Calculated properties

| Compound | Symmetry | Case | Method | Remark | Result |
|---|---|---|---|---|---|
| Br-transfer step from adsorbed MoOBr₃ to the Mo(110) surface, MoOBr₃* → MoOBr₂* + Br* | - | - | harmonic transition-state theory on optB88-vdW//rev-vdW-DF2 | the same calculation in rev-vdW-DF2 missed its lab check on barriers; further bonds break past the saddle | log10 of the forward rate constant in s⁻¹ (200 °C) 11.6; log10 of the forward rate constant in s⁻¹ (300 °C) 11.7; log10 of the forward rate constant in s⁻¹ (400 °C) 11.8; log10 of the backward rate constant in s⁻¹ (300 °C, per site at unit coverages) 10.6 |
| gas-phase dissociative ionization e⁻ + InMe2(NH3) → InMe2⁺ + NH3 + 2 e⁻ | - | - | ωB97M-V//ωB97X-D3(BJ) | not checked against measurements | thermochemical threshold energy at 0 K 6.32 eV |
| LaRh₂Si₂ | I4/mmm, no. 139 | r2SCAN-optimized geometry | LAK | - | mean Fermi velocity 5.58 ×10⁵ m/s |
| bixbyite indium sesquioxide | Ia3̄, no. 206 | Ni atom occupying an In lattice site (NiIn), charge -1, spin 1, on the In site with 6 O at a mean 2.18 Å, about S6 symmetry, nucleus: In with 6 O at 2.17 to 2.19 Å, 5.08 Å from the atom with the most spin, mean of 6 alike | DFT-HSE06 | the isotropic part lacks core polarization | principal ¹¹⁵In hyperfine value (smallest in size) -0.36 MHz; principal ¹¹⁵In hyperfine value (middle in size) -0.65 MHz; principal ¹¹⁵In hyperfine value (largest in size) -0.72 MHz |
| substitutional C at a top-layer Sc site of the Sc-terminated ScSi(010) surface | - | axes c < a < b, C relaxes off the site | r²SCAN+rVV10 on rescaled rev-vdW-DF2 geometries | the same calculation in rev-vdW-DF2 missed its lab check on pure metals | substitution energy (C taken from gaseous CH4 minus 2 H2, Sc returned to solid Sc) 4.91 eV |
| monoclinic hafnium dioxide | P2₁/c, no. 14 | Fe atom occupying a Hf lattice site (FeHf), q = -1, 5 unpaired spins | DFT-r2SCAN | - | displacement of Fe from the lattice site 0.10 Å |
| clean (001) surface of C54-type TiSi₂ | - | reaction Hf(NMe2)4 → Hf(NMe2)3* + NMe2* (Hf(NMe2)4 = tetrakis(dimethylamido)hafnium) at a full inhibitor layer of pyridine (bound by pyridine → C5H4N* + H*; 3.8 per nm²), less one molecule per cell,, surface cell area 1.57 nm² | rev-vdW-DF2//r²SCAN+rVV10 | not checked against measurements; an unconfirmed saddle; the inhibitors move aside, over an unknown barrier; the slab has a lower form | transition-state energy (relative to the separated reactants) 2.08 eV; activation barrier (from the adsorbed state) 2.91 eV; shift of the transition-state energy by the inhibitor (inhibited less uninhibited surface, each at its best site) 4.69 eV |
| (100)-oriented orthorhombic Hf₀.₅Zr₀.₅O₂ on amorphous SiO₂ | - | O atom (bonded to 1 Si at 1.68 Å, 1 Zr at 2.06 Å and 1 Hf at 2.26 Å; 2.1 Å from the defect's centre; 0.1 Å into the amorphous SiO2 from the interface) at an O vacancy (charge -1; spin moment 1 μB; 0.3 Å into the orthorhombic Hf0.5Zr0.5O2 from the interface) in a stack | HSE06 ΔSCF | atoms' shifts narrowly missed their lab check; one small model of the interface; the alloy is an ordered stand-in; the mean of any spin-split line; includes this model's interface dipole | core-level O 1s binding-energy shift (relative to the mean line inside the orthorhombic Hf0.5Zr0.5O2 without the defect) -0.19 eV |
| amorphous oxide of In and Ga in the atomic ratio 1:2 | - | O atom (bonded to 1 In and 2 Ga; 3.46 Å from the defect) at an O vacancy (charge 0; the missing O was bonded to 2 In and 2 Ga; nearest metals Ga at 1.5 Å, In at 1.9 Å, In at 2.3 Å, Ga at 2.5 Å and Ga at 3.4 Å) | HSE06 on r²SCAN geometries | such values missed their lab check; a learned potential made the glass | quadrupole coupling C_Q of ¹⁷O 2.69 MHz |
| an O vacancy holding one H in amorphous Ga2O3 | - | - | HSE06 (relaxed in HSE06) | a learned potential made the glass; not checked against measurements | standard deviation over sites of the lowest single-hop barrier (charge +1, from H on metal to a hydroxyl) 0.34 eV; standard deviation over sites of the lowest single-hop barrier (charge +1, H moves among the metals) 0.59 eV |
| wurtzite Al0.67Sc0.33N with Ca on 8.33% of the cation sites and Si on 8.33% of the cation sites | - | stress-free, one quasi-random Al24Sc16Si4Ca4N48 cell, single domain | DFT (LDA) | not checked against measurements | piezoelectric constant e33 2.94 C/m²; piezoelectric constant e31 -0.71 C/m²; piezoelectric constant e15 -0.28 C/m²; piezoelectric constant e31,f of a clamped film -3.08 C/m² |
| bare cobalt(0001) | - | tetrakis(dimethylamido)titanium adsorbed, surface cell area 0.84 nm² | r²SCAN+rVV10 | crowded by its periodic images | change in the cell's dipole moment on adsorption (positive if its positive end points outward) 0.91 e Å; change in work function on adsorption -1.96 eV; zero-point correction to the adsorption energy 0.08 eV; harmonic entropy of adsorption (250 °C, 1 bar) -278 J/(mol K) |
| 4H-carborundum | - | H-S pair (Hᵢ–S_C), 4H polytype, charge +1, Cs symmetry, local vibrational mode: the highest of 3, mainly a stretch of Si-H | RPBE at r²SCAN's lattice | - | harmonic wavenumber 2097 cm-1 |
| a-InGaZnO (In:Ga:Zn = 2:1:2) | - | In atom (bonded to 5 O; 3.89 Å from the defect) at an O vacancy (charge +2; the missing O was bonded to 1 Ga and 3 Zn; nearest metals Ga at 1.8 Å, Zn at 2.0 Å, Zn at 2.2 Å, Zn at 2.7 Å and In at 3.6 Å) | HSE06 on r²SCAN geometries | such values missed their lab check, which had only other elements; a learned potential made the glass; the sign means little, as η is near 1 | quadrupole coupling C_Q of ¹¹⁵In -260 MHz |
| Ti₃AlC(001)/amorphous HfO₂/Ti₃AlC(001) | - | Al atom (bonded to 8 Ti at 2.65 to 2.92 Å; in the electrode's outer plane) in a stack | PBEsol ΔSCF on r²SCAN geometries | atoms' shifts narrowly missed their lab check; one small model of the interface; the stack's own moments are left out; the frozen core made Al's shifts 12% off in test molecules | core-level Al 2p binding-energy shift (relative to the mean line inside the electrode) -0.33 eV; initial-state part of the Al 2p shift (relative to the mean line inside the electrode) -0.18 eV; final-state (screening) part of the Al 2p shift (relative to the mean line inside the electrode) -0.15 eV |
| gaseous AlMe2(OtBu) | - | name: (tert-butoxo)dimethylaluminium | r²SCAN-D4//ωB97X-D3(BJ) | not checked against measurements | vertical ionization energy 8.80 eV; adiabatic ionization energy 8.56 eV |